- bare Mo(110), reaction MoO2Cl2 → MoO2Cl* + Cl* at a full inhibitor layer of diethyl sulfide (bound by Et2S → C2H5S* + C2H5*; 2.6 per nm²), less one molecule per cell,, 1.54 nm² cell: optB88-vdW//r2SCAN+rVV10 (remark: not checked against measurements; the reference layer relaxed to a lower form) reaction energy (from the separated reactants to the adsorbed products) -4.57 eV
- reaction Ru(Me-amd)2(CO)2* + O* → Ru(Me-amd)(CO)2* + CH3NC(CH3)(O)NCH3* on Ru(0001), Me-amd: N,N'-dimethylacetamidinate: r2SCAN+rVV10//rev-vdW-DF2 (remark: this method puts whole depositions too far uphill) reaction energy (each species adsorbed separately) -0.52 eV
- *CH3CHCH → *CH3CCH + *H over Rh(211): optB88-vdW//rev-vdW-DF2 (remark: not checked against measurements) reaction energy (each species adsorbed separately) -0.39 eV
- OH-terminated amorphous Al2O3 (7.2 OH nm⁻²), reaction O-H* + MoO2Cl2 → O-MoO2Cl* + HCl at a full inhibitor layer of butyltrihydroxysilane (bound by Si(nBu)(OH)3 + OH* → SiC4H11O3* + H2O; 3.6 per nm²), less one molecule per cell,, 1.11 nm² surface unit cell: rev-vdW-DF2//r2SCAN+rVV10 (remark: not checked against measurements; one patch of a glass that a learned potential made; the slab has a lower form) reaction energy (from the separated reactants to the adsorbed products) -0.71 eV
- the reaction IrF2* → IrF* + F* on Ir(111): RPBE//rev-vdW-DF2 (remark: this method puts whole depositions too far uphill) reaction energy (each species adsorbed separately) -0.25 eV
- dried amorphous SiO2 surface exposing strained Si sites (free OH density 1.4 nm⁻²), reaction O-H* + SiMe3(NMe2) → O-SiMe3* + HNMe2 (SiMe3(NMe2) = (dimethylamino)trimethylsilane), 1.45 nm² surface unit cell: r2SCAN+rVV10 (remark: not checked against measurements; one patch of a glass that a learned potential made; the slab has a lower form) reaction energy (from the separated reactants to the adsorbed products) -1.52 eV, reaction energy (from the separated reactants to the separated products) -1.03 eV, desorption energy of the gaseous product 0.49 eV
- formation of MoCl3* and NH2* from Mo(NH2)Cl3* on the Mo/N-terminated (001) facet of β-phase Mo2N: optB88-vdW//rev-vdW-DF2 (remark: this method puts whole depositions too far uphill) reaction energy (each species adsorbed separately) 0.63 eV
- clean W(110), reaction Mo(CO)6 → Mo(CO)5* + CO* at a full inhibitor layer of butyl(dimethylamino)dimethylsilane (bound by SiMe2(nBu)(NMe2) → SiC8H20N* + ½ H2; 2.0 per nm²), less one molecule per cell,, 1.48 nm² surface unit cell: r2SCAN+rVV10 (remark: not checked against measurements) reaction energy (from the separated reactants to the adsorbed products) -5.74 eV